Relaxed structures from a DFT study of the reaction O-Zr(NMe2)3* + H2O → O-Zr(NMe2)2(OH)* + HNMe2 (co-reactant's ligand exchange; following O-H* + Zr(NMe2)4 → O-Zr(NMe2)3* + HNMe2; the grafted Zr is bonded to one O and two OH of the surface) on hydroxylated hexagonal La2O3(0001), with 10.0 OH per nm²

They can include metastable forms and reference structures, such as a clean host or a free molecule. Learned potentials proposed many of the starting structures, and made any amorphous part.

A slab (C4H24La36N2O61Zr), relaxed in r2SCAN+rVV10 with the first 45 atoms held:
128
Lattice="11.7859 0 0 -5.893 10.2069 0 0 0 30" pbc="T T F"
O 1.963 1.134 6
O 5.892 1.134 6
O 9.82 1.134 6
O -0.001 4.536 6
O 3.927 4.536 6
O 7.856 4.536 6
O -1.966 7.938 6
O 1.963 7.938 6
O 5.892 7.938 6
La -0.001 2.267 6.603
La 3.928 2.267 6.603
La 7.856 2.267 6.603
La -1.965 5.67 6.603
La 1.963 5.67 6.603
La 5.892 5.67 6.603
La -3.93 9.072 6.603
La -0.001 9.072 6.603
La 3.928 9.072 6.603
O 3.926 0 8.106
O 7.855 0 8.106
O 11.784 0 8.106
O 1.962 3.402 8.106
O 5.891 3.402 8.106
O 9.82 3.402 8.106
O -0.002 6.805 8.106
O 3.926 6.805 8.106
O 7.855 6.805 8.106
La 1.96 1.131 9.585
La 5.888 1.131 9.585
La 9.817 1.131 9.585
La -0.005 4.533 9.585
La 3.924 4.533 9.585
La 7.853 4.533 9.585
La -1.969 7.936 9.585
La 1.96 7.936 9.585
La 5.888 7.936 9.585
O -0.004 2.265 10.241
O 3.924 2.265 10.241
O 7.853 2.265 10.241
O -1.968 5.668 10.241
O 1.96 5.668 10.241
O 5.889 5.668 10.241
O -3.933 9.07 10.241
O -0.004 9.07 10.241
O 3.924 9.07 10.241
O 5.896 7.932 11.95
O 5.877 1.044 12.015
O 1.898 1.172 12.039
O 9.883 1.187 12.033
O 3.979 4.566 12.099
O 7.779 4.567 12.086
O -1.926 7.884 12.135
O 1.938 7.894 12.138
O -0.002 4.564 12.273
La 3.912 2.219 12.685
La 7.848 2.216 12.682
La -2.07 5.63 12.745
La 5.881 5.788 12.744
La -3.982 9.094 12.744
La 0.003 9.063 12.663
La 4 9.117 12.731
La -0.004 2.24 12.796
La 2.052 5.636 12.763
O 5.869 2.753 14.222
O 5.965 9.903 14.209
O 2.513 3.207 14.344
O -4.06 7.187 14.312
O 4.073 7.258 14.27
O 3.601 0.144 14.435
O 8.168 0.178 14.388
O 9.173 3.226 14.355
H 5.872 3.626 14.688
O 0 8.626 14.993
O -1.71 5.827 15.118
O 1.711 5.835 15.168
O -0.075 2.386 15.321
O 5.855 5.183 15.251
La 1.952 1.335 15.739
La 5.883 0.747 15.781
La 9.669 1.398 15.829
La 5.887 7.797 15.773
La -2.095 8.003 15.843
La 2.163 8.047 15.809
La 3.685 4.607 15.908
La 8.052 4.671 15.858
La -0.016 4.634 16.135
O 4.19 2.273 16.746
O 7.461 2.408 16.739
O 4.309 9.435 16.801
O -4.149 9.412 16.895
O 3.927 6.626 17.181
O 7.941 6.644 17.279
O 1.399 9.737 17.328
O 1.811 3.549 17.379
O -1.885 3.625 17.391
O -0.173 6.999 17.419
O -1.292 9.682 17.592
H 4.148 2.186 17.704
H 7.497 2.228 17.685
H 3.995 9.228 17.689
H -4.166 9.001 17.765
H 3.459 6.914 17.99
H -2.085 9.918 18.081
H -3.669 6.692 18.224
H -0.656 6.725 18.219
H 1.967 3.505 18.326
H 9.67 3.545 18.321
Zr 0.401 8.86 18.812
H 8.137 1.075 19.277
H 1.145 5.751 19.305
N 2.118 7.606 19.346
H 2.868 5.648 19.707
H 3.329 9.292 19.714
C 1.953 6.254 19.84
O -1.14 7.825 19.798
H 4.168 7.741 19.92
H 7.007 2.27 19.974
C 7.454 1.265 20.112
C 3.201 8.26 20.059
N 6.45 0.231 20.187
H -1.146 7.535 20.712
H 1.715 6.222 20.918
H 8.064 1.323 21.028
H 3.026 8.312 21.147
H 5.076 1.464 21.225
C 5.564 0.478 21.304
H -1.112 9.926 21.343
H 6.1 0.471 22.267

A slab (C4H24La36N2O61Zr), relaxed in r2SCAN+rVV10 with the first 45 atoms held:
128
Lattice="11.7859 0 0 -5.893 10.2069 0 0 0 30" pbc="T T F"
O 1.963 1.134 6
O 5.892 1.134 6
O 9.82 1.134 6
O -0.001 4.536 6
O 3.927 4.536 6
O 7.856 4.536 6
O -1.966 7.938 6
O 1.963 7.938 6
O 5.892 7.938 6
La -0.001 2.267 6.603
La 3.928 2.267 6.603
La 7.856 2.267 6.603
La -1.965 5.67 6.603
La 1.963 5.67 6.603
La 5.892 5.67 6.603
La -3.93 9.072 6.603
La -0.001 9.072 6.603
La 3.928 9.072 6.603
O 3.926 0 8.106
O 7.855 0 8.106
O 11.784 0 8.106
O 1.962 3.402 8.106
O 5.891 3.402 8.106
O 9.82 3.402 8.106
O -0.002 6.805 8.106
O 3.926 6.805 8.106
O 7.855 6.805 8.106
La 1.96 1.131 9.585
La 5.888 1.131 9.585
La 9.817 1.131 9.585
La -0.005 4.533 9.585
La 3.924 4.533 9.585
La 7.853 4.533 9.585
La -1.969 7.936 9.585
La 1.96 7.936 9.585
La 5.888 7.936 9.585
O -0.004 2.265 10.241
O 3.924 2.265 10.241
O 7.853 2.265 10.241
O -1.968 5.668 10.241
O 1.96 5.668 10.241
O 5.889 5.668 10.241
O -3.933 9.07 10.241
O -0.004 9.07 10.241
O 3.924 9.07 10.241
O 5.877 1.043 12.016
O 1.897 1.171 12.039
O 9.884 1.187 12.034
O 5.896 7.935 11.951
O 3.978 4.566 12.1
O 7.777 4.567 12.087
O -1.926 7.882 12.134
O 1.939 7.895 12.14
O -0.002 4.563 12.273
La 3.912 2.219 12.686
La 7.847 2.216 12.683
La -2.071 5.628 12.746
La 5.881 5.789 12.744
La -3.98 9.092 12.743
La 0.002 9.063 12.663
La 4 9.117 12.731
La -0.003 2.241 12.797
La 2.051 5.637 12.763
O 5.867 2.753 14.222
O 5.977 9.897 14.218
O 2.509 3.202 14.344
O -4.057 7.181 14.311
O 4.073 7.265 14.27
O 3.603 0.14 14.435
O 8.168 0.182 14.392
O 9.17 3.227 14.356
H 5.872 3.627 14.687
O 0.003 8.623 14.991
O -1.706 5.826 15.116
O 5.852 5.182 15.248
O 1.717 5.832 15.169
O -0.08 2.384 15.324
La 1.946 1.326 15.737
La 5.883 0.746 15.78
La 9.662 1.402 15.838
La 5.888 7.801 15.771
La -2.093 8.002 15.84
La 2.166 8.046 15.809
La 3.686 4.601 15.911
La 8.051 4.675 15.856
La -0.013 4.633 16.135
O 4.186 2.267 16.748
O 7.455 2.415 16.74
O 4.309 9.436 16.801
O -4.146 9.409 16.901
O 3.93 6.625 17.179
O 7.94 6.645 17.282
O 1.399 9.737 17.329
O 1.809 3.547 17.381
O -1.889 3.634 17.394
O -0.165 6.997 17.416
O -1.293 9.677 17.587
H 4.148 2.172 17.705
H 7.488 2.236 17.687
H 3.998 9.231 17.691
H -4.162 8.979 17.762
H 3.466 6.913 17.988
H -2.089 9.911 18.071
H -3.664 6.683 18.227
H -0.644 6.714 18.215
H 1.98 3.491 18.325
H 9.671 3.582 18.326
Zr 0.4 8.853 18.809
H 8.116 1.079 19.298
H 1.159 5.758 19.333
N 2.125 7.617 19.353
H 2.888 5.663 19.712
H 3.326 9.313 19.699
O -1.136 7.796 19.786
H 6.956 2.272 19.947
C 1.972 6.267 19.855
H 4.186 7.771 19.886
C 3.216 8.28 20.045
C 7.41 1.275 20.112
N 6.417 0.231 20.181
H -1.152 7.549 20.713
H 1.748 6.24 20.936
H 7.997 1.355 21.042
H 4.99 1.462 21.149
H 3.063 8.329 21.136
C 5.496 0.488 21.266
H -1.167 9.922 21.305
H 6.005 0.516 22.243
